Calculated properties

When CsLiSnBr2Cl4 (C2) is calculated with DFT (PBEsol), the formation energy is -1.42 eV/atom.